Calculations on near-interface V_S, amorphous HfO2 on 1L WS2 (1.5 Å into the monolayer WS2 from interface 2, total charge +1, reaction: H in the S vacancy → the vacancy + H on a nearby anion) with HISS + transition-state theory with a kT/h prefactor (remark: one path at one site in one model; not checked against measurements) yield a log10 of the ZPE-corrected forward rate constant in s⁻¹ at 125 °C of -12.0 and a log10 of the ZPE-corrected forward rate constant in s⁻¹ at 400 °C of -1.6.

Calculations on an O vacancy near the interface of monoclinic HfO2(001) on amorphous SiO2 (1.7 Å into the monoclinic HfO2 from interface 2, total charge +1, reaction: H in the O vacancy → the vacancy + H on a nearby anion) with r2SCAN + transition-state theory with a kT/h prefactor (remark: one path at one site in one model; not checked against measurements) yield a log10 of the ZPE-corrected forward rate constant in s⁻¹ at 125 °C of -21.8, a log10 of the ZPE-corrected forward rate constant in s⁻¹ at 400 °C of -7.4, a log10 kr (s⁻¹, ZPE-corrected, T = 125 °C) of 5.9 and a log10 kr (s⁻¹, ZPE-corrected, T = 400 °C) of 9.0.

With r2SCAN+rVV10 + transition-state theory with a kT/h prefactor, we obtain for a threefold-coordinated As with a dangling bond (bonded to one Al, one Ga and one In) near the interface of Al2O3 on As-terminated (001) In0.5Ga0.5As (1.1 Å into the In0.5Ga0.5As from interface 1, the upper As-terminated (001) face of In0.5Ga0.5As against Al2O3, total charge 0, reaction: As-H + H′2 → As-H′ + HH′) (remark: one path at one site in one model; an end point may not be fully relaxed; more than one step, with one saddle converged; not checked against measurements) a log10 of the ZPE-corrected forward rate constant in s⁻¹ at 125 °C of 5.5 and a log10 of the ZPE-corrected forward rate constant in s⁻¹ at 400 °C of 8.8.

Calculations on a Ge dangling bond (backed by two Si and one Ge) near the interface of SiO2 on relaxed Si0.25Ge0.75(001) (0.9 Å into the Si0.25Ge0.75 from interface 1, total charge 0, reaction: Ge• + HF → Ge-F + H) with HISS + transition-state theory with a kT/h prefactor (remark: one path at one site in one model; the released atom ends up bonded, not free; an end point may not be fully relaxed; not checked against measurements) yield a log10 of the ZPE-corrected forward rate constant in s⁻¹ at 125 °C of -3.7 and a log10 of the ZPE-corrected forward rate constant in s⁻¹ at 400 °C of 3.3.

With HISS + transition-state theory with a kT/h prefactor, we obtain for O vacancy close to the GaAs(110)/HfO2 interface (0.0 Å into the GaAs from interface 1, the upper (110) face of GaAs against HfO2, total charge +1, reaction: H in the O vacancy → the vacancy + H on a nearby anion) (remark: one path at one site in one model; not checked against measurements) a log10 of the ZPE-corrected forward rate constant in s⁻¹ at 125 °C of -8.7, a log10 of the ZPE-corrected forward rate constant in s⁻¹ at 400 °C of 0.3, a log10 kr (s⁻¹, ZPE-corrected, T = 125 °C) of 5.4 and a log10 kr (s⁻¹, ZPE-corrected, T = 400 °C) of 8.7.

Calculations on a Si₂Ge≡Si• defect at the SiO2/Si0.5Ge0.5(001) interface, Si0.5Ge0.5 pseudomorphic to Si (0.8 Å into the Si0.5Ge0.5 from interface 2, total charge 0, reaction: Si-H + H2O → Si-OH + H2) with r2SCAN + transition-state theory with a kT/h prefactor (remark: one path at one site in one model; not checked against measurements) yield a log10 of the ZPE-corrected forward rate constant in s⁻¹ at 125 °C of -0.6, a log10 of the ZPE-corrected forward rate constant in s⁻¹ at 400 °C of 5.1, a log10 kr (s⁻¹, ZPE-corrected, T = 125 °C) of -4.2 and a log10 kr (s⁻¹, ZPE-corrected, T = 400 °C) of 3.0.

With HISS + transition-state theory with a kT/h prefactor, we obtain for silicon dangling bond with two Si neighbors and one O neighbor, near the interface between Si(001) and SiO2 (1.2 Å into the Si from interface 1, total charge 0, reaction: Si-F + H2O → Si-OH + HF) (remark: one path at one site in one model; an end point may not be fully relaxed; not checked against measurements) a log10 of the ZPE-corrected forward rate constant in s⁻¹ at 125 °C of -6.7, a log10 of the ZPE-corrected forward rate constant in s⁻¹ at 400 °C of 1.5, a log10 kr (s⁻¹, ZPE-corrected, T = 125 °C) of -1.1 and a log10 kr (s⁻¹, ZPE-corrected, T = 400 °C) of 4.9.

With HISS + transition-state theory with a kT/h prefactor, we obtain for a silicon dangling bond back-bonded to three silicon atoms near the interface of HfO2 with Si(001) (0.6 Å into the Si from interface 1, the upper (001) face of Si against HfO2, total charge 0, reaction: Si-H → bare Si + H on a nearby anion) (remark: one path at one site in one model; the same calculation in HSE06 missed its lab check) a log10 of the ZPE-corrected forward rate constant in s⁻¹ at 125 °C of -0.4 and a log10 of the ZPE-corrected forward rate constant in s⁻¹ at 400 °C of 5.3.

Calculations on a germanium dangling bond back-bonded to three germanium atoms near the interface of GeO2 with Ge(110) (0.9 Å into the Ge from interface 1, total charge 0, reaction: Ge• + H2 → Ge-H + H) with RPBE + transition-state theory with a kT/h prefactor (remark: one path at one site in one model; the released atom ends up bonded, not free; may include a change elsewhere in the stack; not checked against measurements) yield a log10 of the ZPE-corrected forward rate constant in s⁻¹ at 125 °C of 4.9, a log10 of the ZPE-corrected forward rate constant in s⁻¹ at 400 °C of 8.4, a log10 kr (s⁻¹, ZPE-corrected, T = 125 °C) of 9.8 and a log10 kr (s⁻¹, ZPE-corrected, T = 400 °C) of 11.3.

With HSE06 + transition-state theory with a kT/h prefactor, we obtain for a C dangling bond (backed by three Si, a C adatom over a second-layer C) near the interface of SiO2 on the polar faces of 4H-SiC (0.5 Å into the amorphous SiO2 from interface 1, the Si face, (0001), of 4H-SiC against SiO2, total charge +1, reaction: among the atoms of C-H + H on an anion, a step that breaks C-H and C-H and forms C-C, Si-C and H-H) (remark: one path at one site in one model; a more direct path may be much lower; more than one step, with one saddle converged; this method missed its lab check) a log10 of the ZPE-corrected forward rate constant in s⁻¹ at 125 °C of -22.9 and a log10 of the ZPE-corrected forward rate constant in s⁻¹ at 400 °C of -8.1.

With r2SCAN+rVV10 + transition-state theory with a kT/h prefactor, we obtain for a Si dangling bond (backed by one Ge, one O and one Si) near the interface of HfO2/SiO2 on Si0.5Ge0.5(001) strained to Si (0.4 Å into the Si0.5Ge0.5 from interface 4, the lower (001) face of Si0.5Ge0.5 against SiO2, total charge 0, reaction: Si-H + H′2 → Si-H′ + HH′) (remark: one path at one site in one model; the same calculation in HSE06 missed its lab check) a log10 of the ZPE-corrected forward rate constant in s⁻¹ at 125 °C of -16.1 and a log10 of the ZPE-corrected forward rate constant in s⁻¹ at 400 °C of -4.0.

With RPBE + transition-state theory with a kT/h prefactor, we obtain for an N dangling bond (backed by three Ga) near the interface of Si3N4 on the polar faces of Al0.25Ga0.75N (0.9 Å into the Al0.25Ga0.75N from interface 2, the N face, (000-1), of Al0.25Ga0.75N against Si3N4, total charge 0, reaction: N-H → bare N + H on a nearby anion) (remark: one path at one site in one model; not checked against measurements) a log10 of the ZPE-corrected forward rate constant in s⁻¹ at 125 °C of 10.7 and a log10 of the ZPE-corrected forward rate constant in s⁻¹ at 400 °C of 11.9.

With r2SCAN+rVV10 + transition-state theory with a kT/h prefactor, we obtain for an intact Al–Sn bond near the interface of amorphous Al2O3 on a SnO(001) substrate (0.7 Å into the SnO from interface 1, total charge 0, reaction: Al-Sn + HCl → Al-Cl + H-Sn) (remark: one path at one site in one model; not checked against measurements) a log10 of the ZPE-corrected forward rate constant in s⁻¹ at 125 °C of 0.1, a log10 of the ZPE-corrected forward rate constant in s⁻¹ at 400 °C of 5.6, a log10 kr (s⁻¹, ZPE-corrected, T = 125 °C) of 5.1 and a log10 kr (s⁻¹, ZPE-corrected, T = 400 °C) of 8.5.

Calculations on silicon dangling bond with two Si neighbors and one O neighbor, near the interface between Si(001) and Al2O3 (0.6 Å into the Si from interface 2, the lower (001) face of Si against Al2O3, total charge 0, reaction: Si-F + H2O → Si-OH + HF) with RPBE + transition-state theory with a kT/h prefactor (remark: one path at one site in one model; an end point may not be fully relaxed; not checked against measurements) yield a log10 of the ZPE-corrected forward rate constant in s⁻¹ at 125 °C of -9.7 and a log10 of the ZPE-corrected forward rate constant in s⁻¹ at 400 °C of -0.3.

With HISS + transition-state theory with a kT/h prefactor, we obtain for a Si dangling bond (backed by two Si and one Ge, a centre of the Pb family) near the interface of SiO2 on fully strained Si0.75Ge0.25(001) (a∥ = a_Si) (0.9 Å into the Si0.75Ge0.25 from interface 1, total charge 0, reaction: Si• + H2S → Si-SH + H) (remark: one path at one site in one model; the bonds that change differ from those named; the released atom ends up bonded, not free; an end point may not be fully relaxed; not checked against measurements) a log10 of the ZPE-corrected forward rate constant in s⁻¹ at 125 °C of 7.2, a log10 of the ZPE-corrected forward rate constant in s⁻¹ at 400 °C of 9.8, a log10 kr (s⁻¹, ZPE-corrected, T = 125 °C) of 0.8 and a log10 kr (s⁻¹, ZPE-corrected, T = 400 °C) of 6.0.

Calculations on O-vacancy defect near the interface of an amorphous Al2O3 film on amorphous SiO2 (0.5 Å into the amorphous SiO2 from interface 1, total charge 0, reaction: the O vacancy + H2 → 2 H on its cations) with HSE06 + transition-state theory with a kT/h prefactor (remark: one path at one site in one model; not checked against measurements) yield a log10 of the ZPE-corrected forward rate constant in s⁻¹ at 125 °C of -18.7, a log10 of the ZPE-corrected forward rate constant in s⁻¹ at 400 °C of -5.5, a log10 kr (s⁻¹, ZPE-corrected, T = 125 °C) of -20.8 and a log10 kr (s⁻¹, ZPE-corrected, T = 400 °C) of -6.8.

Calculations on an O(Hf)2 dangling-bond defect near the a-HfO2/ML-MoS2 interface (1.2 Å into the amorphous HfO2 from interface 1, total charge 0, reaction: O-H + H′2 → O-H′ + HH′) with RPBE + transition-state theory with a kT/h prefactor (remark: one path at one site in one model; not checked against measurements) yield a log10 of the ZPE-corrected forward rate constant in s⁻¹ at 125 °C of -0.1, a log10 of the ZPE-corrected forward rate constant in s⁻¹ at 400 °C of 5.4, a log10 kr (s⁻¹, ZPE-corrected, T = 125 °C) of -0.1 and a log10 kr (s⁻¹, ZPE-corrected, T = 400 °C) of 5.4.

With r2SCAN + transition-state theory with a kT/h prefactor, we obtain for O vacancy close to the GaN(0001)/Al2O3 interface (2.9 Å into the amorphous Al2O3 from interface 2, the N face, (000-1), of GaN against Al2O3, total charge +1, reaction: H in the O vacancy → the vacancy + H on a nearby anion) (remark: one path at one site in one model; not checked against measurements) a log10 of the ZPE-corrected forward rate constant in s⁻¹ at 125 °C of -16.0 and a log10 of the ZPE-corrected forward rate constant in s⁻¹ at 400 °C of -4.0.